Computed values

Within GGA-PBEsol, Ta8NiC4S8 in #166 is found to have a magnetic moment of 0.0 μB/atom.

double perovskite LiLa2RuO6 was studied in GGA-PBEsol, where its magnetic moment equals 0.3 μB/atom.

the chromium titanium niobium nitride Cr2TiNbN4 in #10 (up-up-down spin configuration) was studied in r²SCAN, where its magnetic moment equals 0.1 μB/atom.

Within GGA-PBEsol, the hafnium titanium tantalum oxide Hf2TiTaO8 in #12 is found to have a magnetic moment of 0.1 μB/atom.